Computed values

VWO5 (space group I4mm), at 6 GPa; GGA-PBEsol; DOS within ~0.2 eV of E_F 0.303 states/eV per atom